At the DFT-PBEsol level, Y2ZnCo3 in R-3m shows a lowest optical phonon at the zone centre (negative if imaginary) of 96.08 cm⁻¹. According to hybrid DFT (HSE06), ZnHg2PbS4 in No. 121 has a lowest optical phonon at the zone centre (negative if imaginary) of 24.51 cm⁻¹. At the DFT (r2SCAN) level, CrTa5 in No. 12 shows a lowest optical phonon at the zone centre (negative if imaginary) of 100.4 cm⁻¹. According to DFT-PBEsol, Au2Sr4N in No. 139 has a lowest optical phonon at the zone centre (negative if imaginary) of 39.98 cm⁻¹. According to WC, rock-salt MgSe ([001] axis strained uniaxially by +2.4%) has a calculated band gap of 1.63 eV. As measured, unstrained MgSe (zinc blende, F-43m) has a band gap of 4.05 eV (300 K). According to DFT-PBEsol, Mo9Ti2Ta in No. 71 has a volume of 15.4 Å³/atom. According to DFT-PBEsol, Sr2OIBr in No. 46 (-0.75% equibiaxial strain in (100)) has a calculated smallest direct gap of 3.492 eV. At the hybrid DFT (HSE06) level, Sr2Li2PSb in No. 187 (in the unit cell of Li2Sr2PAs) shows a calculated smallest direct gap of 1.635 eV. According to MS-B86bl, Ti5NbC6 in No. 164 has a density of states within about 0.4 eV of the Fermi level of 0.206 states/eV per atom. At the sX-LDA level, Na2H2ClF3 in No. 6 (+4.5% equibiaxial strain in (001)) shows a calculated smallest direct gap of 5.586 eV. At the AK13 level, Ge3Si5C8 in No. 156 shows a hole mass (harmonic mean over directions) of 0.604 m_e. According to DFT (r2SCAN), Co6TiZr2Sc3 in No. 65 (remark: doubtful) has a density of states within about 0.4 eV of the Fermi level of 0.412 states/eV per atom, a spin polarisation near the Fermi level of 48.31 % and a largest spin moment on one atom of 1.282 μB. According to r2SCAN+D3(BJ), TiZr3N in No. 221 has a formation energy of -0.80 eV/atom. At the DFT-PBEsol level, GaRbO2 in No. 122 shows an elastic constant C13 of 53.89 GPa, an elastic constant C33 of 66.41 GPa, an elastic constant C44 of 35.19 GPa, a Poisson's ratio (Hill average) of 0.314, a longitudinal speed of sound in a polycrystal of 4.694 km/s and a transverse speed of sound in a polycrystal of 2.445 km/s. At the AM05 level, In3KF4 in No. 6 shows a volume of 20.4 Å³/atom. At the DFT-PBEsol level, Al3GaN3P in No. 38 ([010] axis strained uniaxially by -0.5%) shows an energy relative to the unstrained cell of 0.219 meV/atom and a uniaxial stress, positive in tension of -1.046 GPa.